Computed values

LAK on r²SCAN geometries run on amorphous InGaZnO4, In atom (bonded to 6 O; 3.74 Å from the defect) at interstitial H (charge -1; as H on metal; nearest metals Ga at 1.7 Å, Zn at 1.8 Å, Ga at 2.9 Å, Zn at 2.9 Å and Ga at 3.2 Å) (remark: such values missed their lab check, which had only other elements; a learned potential made the glass; usually not the lowest form at this charge) finished: nuclear quadrupole interaction constant C_Q(¹¹⁵In) = 201 MHz
r2SCAN run on amorphous In₂O₃ (a-In₂O₃), In atom (bonded to 5 O; 3.67 Å from the defect) at interstitial H (charge -1; as a hydroxyl; nearest metals In at 2.9 Å, In at 2.9 Å, In at 2.9 Å, In at 3.0 Å and In at 3.0 Å) (remark: such values missed their lab check, which had only other elements; a learned potential made the glass; it may ionize in a larger cell; metals trap two of the electrons, and in HSE06 such forms are almost never as stable as charge +1; includes a lasting rearrangement of the glass) finished: nuclear quadrupole interaction constant C_Q(¹¹⁵In) = 120 MHz, EFG asymmetry parameter η = 0.25
r2SCAN run on amorphous In-Ga-Zn-O (In:Ga:Zn = 5:1:6), In atom (bonded to 6 O; 3.93 Å from the defect) at an O vacancy holding two H (charge 0; as two H on metals; the missing O was bonded to 1 In, 1 Ga and 1 Zn; nearest metals Zn at 1.9 Å, Ga at 1.9 Å, In at 2.3 Å, Zn at 3.4 Å and Zn at 3.5 Å) (remark: such values missed their lab check, which had only other elements; a learned potential made the glass) finished: nuclear quadrupole interaction constant C_Q(¹¹⁵In) = 127 MHz, EFG asymmetry parameter η = 0.73
LAK on r²SCAN geometries run on amorphous ternary oxide containing indium and zinc in a mole ratio of 1 to 2, In atom (bonded to 5 O at 2.05 to 2.17 Å), quenched, defect-free, sample ID 1 (remark: such values missed their lab check, which had only other elements; a learned potential made the glass) finished: nuclear quadrupole interaction constant C_Q(¹¹⁵In) = 106 MHz
r2SCAN run on amorphous In-Ga-Zn-O (In:Ga:Zn = 4:1:1), In atom (bonded to 6 O at 2.15 to 2.27 Å), quenched, defect-free, sample ID 3 (remark: such values missed their lab check, which had only other elements; a learned potential made the glass) finished: nuclear quadrupole interaction constant C_Q(¹¹⁵In) = 163 MHz, EFG asymmetry parameter η = 0.45
r2SCAN run on amorphous In-Ga-Zn oxide (In:Ga:Zn = 2:1:1), In atom (bonded to 5 O at 2.06 to 2.47 Å), defect-free, quenched sample 1 (remark: such values missed their lab check, which had only other elements; a learned potential made the glass) finished: nuclear quadrupole interaction constant C_Q(¹¹⁵In) = 283 MHz, EFG asymmetry parameter η = 0.27
LAK on r²SCAN geometries run on amorphous ternary oxide containing indium and zinc in a mole ratio of 1 to 1, In atom (bonded to 5 O; 3.80 Å from the defect) at an O vacancy (charge 0; the missing O was bonded to 1 In and 3 Zn; nearest metals In at 1.5 Å, Zn at 1.7 Å, Zn at 2.4 Å, Zn at 2.4 Å and In at 3.4 Å) (remark: such values missed their lab check, which had only other elements; a learned potential made the glass) finished: nuclear quadrupole interaction constant C_Q(¹¹⁵In) = -137 MHz
LAK on r²SCAN geometries run on amorphous In-Ga-Zn-O (In:Ga:Zn = 3:1:1), In atom (bonded to 6 O at 2.10 to 2.61 Å), quenched, defect-free, sample ID 3 (remark: such values missed their lab check, which had only other elements; a learned potential made the glass; the sign means little, as η is near 1) finished: nuclear quadrupole interaction constant C_Q(¹¹⁵In) = 145 MHz
LAK on r²SCAN geometries run on amorphous In-Ga-Zn oxide (In:Ga:Zn = 3:2:1), In atom (bonded to 5 O; 3.66 Å from the defect) at an O vacancy holding one H (charge -1; as H on metal; the missing O was bonded to 3 In and 1 Ga; nearest metals Ga at 1.6 Å, In at 1.7 Å, In at 2.3 Å, In at 2.5 Å and Ga at 3.7 Å) (remark: such values missed their lab check, which had only other elements; a learned potential made the glass; it may ionize in a larger cell; metals trap two of the electrons, and in HSE06 such forms are almost never as stable as charge +1) finished: nuclear quadrupole interaction constant C_Q(¹¹⁵In) = 227 MHz
HSE06 on r²SCAN geometries run on amorphous In-Ga-Zn-O (In:Ga:Zn = 4:2:3), In atom (bonded to 5 O; 2.98 Å from the defect) at interstitial H (charge +1; as a hydroxyl; nearest metals In at 2.6 Å, In at 2.6 Å, In at 2.7 Å, Ga at 2.8 Å and In at 3.0 Å) (remark: such values missed their lab check, which had only other elements; a learned potential made the glass) finished: nuclear quadrupole interaction constant C_Q(¹¹⁵In) = 155 MHz
r²SCAN with semicore states run on amorphous In-Ga-Zn-O (In:Ga:Zn = 3:1:2), In atom (bonded to 6 O at 2.13 to 2.35 Å), quenched, defect-free, sample ID 2 (remark: such values missed their lab check, which had only other elements; a learned potential made the glass) finished: nuclear quadrupole interaction constant C_Q(¹¹⁵In) = -159 MHz
LAK on r²SCAN geometries run on amorphous ternary oxide containing indium and zinc in a mole ratio of 2 to 1, In atom (bonded to 4 O and 1 H; to 5 O without the defect; 2.22 Å from the defect) at an O vacancy holding two H (charge 0; as two H on metals; the missing O was bonded to 4 In; nearest metals In at 2.1 Å, In at 2.2 Å, In at 2.7 Å, In at 3.0 Å and In at 3.5 Å) (remark: such values missed their lab check, which had only other elements; a learned potential made the glass; the structure isn't a minimum in HSE06) finished: nuclear quadrupole interaction constant C_Q(¹¹⁵In) = 184 MHz
r2SCAN run on amorphous In-Ga-Zn oxide (In:Ga:Zn = 2:2:1), In atom (bonded to 6 O at 2.16 to 2.34 Å), defect-free, quenched sample 5 (remark: such values missed their lab check, which had only other elements; a learned potential made the glass) finished: nuclear quadrupole interaction constant C_Q(¹¹⁵In) = 137 MHz, EFG asymmetry parameter η = 0.74
LAK on r²SCAN geometries run on amorphous In-Ga-Zn-O (In:Ga:Zn = 2:1:3), In atom (bonded to 4 O; to 5 O without the defect; 2.53 Å from the defect) at an O vacancy holding two H (charge +2; as one H on metal and a hydroxyl; the missing O was bonded to 1 In and 3 Zn; nearest metals Zn at 1.7 Å, Zn at 2.2 Å, Zn at 2.2 Å, In at 2.5 Å and Zn at 3.0 Å) (remark: such values missed their lab check, which had only other elements; a learned potential made the glass) finished: nuclear quadrupole interaction constant C_Q(¹¹⁵In) = 430 MHz
r2SCAN run on amorphous In-Ga oxide (In:Ga = 3:1), In atom (bonded to 5 O; 2.50 Å from the defect) at interstitial H (charge +1; as a hydroxyl; nearest metals In at 2.5 Å, In at 2.7 Å, In at 2.7 Å, Ga at 2.8 Å and Ga at 2.9 Å) (remark: such values missed their lab check, which had only other elements; a learned potential made the glass; includes a lasting rearrangement of the glass) finished: nuclear quadrupole interaction constant C_Q(¹¹⁵In) = -271 MHz, EFG asymmetry parameter η = 0.17
LAK on r²SCAN geometries run on amorphous In-Ga-Zn-O (In:Ga:Zn = 10:1:1), In atom (bonded to 6 O; 3.60 Å from the defect) at an O vacancy holding one H (charge +1; as H on metal; the missing O was bonded to 3 In; nearest metals In at 1.9 Å, In at 2.2 Å, In at 2.8 Å, In at 3.3 Å and In at 3.6 Å) (remark: such values missed their lab check, which had only other elements; a learned potential made the glass) finished: nuclear quadrupole interaction constant C_Q(¹¹⁵In) = 206 MHz